First-principles data

| Formula | System | Functional | Remark | Result |
|---|---|---|---|---|
| reaction HBr* → Br* + H* on Al-terminated γ-TiAl(110) precovered with 7.3 Br per nm² | slab area 1.37 × 10⁻¹⁴ cm² per cell | RPBE//rev-vdW-DF2 | not checked against measurements; the surface itself rearranges; an adsorbed state may be short-lived; the layer has a lower arrangement that the search missed; may include a further rebuilding of the surface | reaction energy with each species adsorbed separately -1.76 eV |
| amorphous GaZnO_x (Ga/Zn = 1/2) | O atom (neighbours Ga at 1.82 Å (which has 4 O), Zn at 1.95 Å (4 O), Zn at 1.96 Å (4 O)), quenched structure 5, no defects | r2SCAN | not checked against measurements; a learned potential made the glass | initial-state O 1s core-level binding energy shift relative to the O average in the defect-free film 0.08 eV |
| H-covered 4H-SiC(0001) with bilayer steps, apart from the reacting sites | reaction SiH3* + H* → SiH2* + H2(g) (elimination from an adsorbed fragment; the group's H leaves with the other site's H) at an atom of a step's edge and a top atom bonded to it (C-SiH3 and Si-H), slab model with a 2.62 nm² lateral cell | RPBE//r2SCAN+rVV10 | not checked against measurements | reaction energy ΔE_r to the isolated products 1.50 eV; reaction energy ΔE before by-product desorption, products adsorbed 1.50 eV; desorption energy of the volatile product -0.01 eV |
| p(2×2)-O on Ru(0001) at a quarter monolayer in hcp hollows | band of the symmetric C-H stretch of CH2 bonded to C and Zn (mixed with the C-H stretch of CH3 bonded to C; one mode per cell) at the reacting site after the step ZnEt2 → ZnEt* + Et*, computational cell 1.0 nm² in area | rev-vdW-DF2 | not checked against measurements; the product may have lower forms | IR intensity per cell with the field normal to the surface 4.3 km/mol |